formula; system; functional; remark; shortest H(adsorbate)-In(surface) bond length [Å]; largest change in B-H bond length on adsorption [Å]
B2H6 on fluorinated cubic bixbyite In2O3(111) with F_br at 3.4 nm⁻²; non-dissociative adsorption, θ = 0.56 nm⁻²; r²SCAN+rVV10; at best metastable, as a reacted form is lower in r2SCAN+rVV10; 2.37; 0.015